DFT results

At the GGA-PBE level, SnGeSiS6 [Cc] (at 1 GPa) shows a longest distance from Si to its first shell of neighbours of 2.172 Å and a change in volume of -4.735 %.
According to LDA, Co5Pd2 [C2/m] (+3% biaxial strain in the (100) plane) has a density of states within about 0.2 eV of the Fermi level of 1.120 states/eV per atom, a spin polarisation near the Fermi level of -71.14 % and a largest spin moment on one atom of 1.783 μB.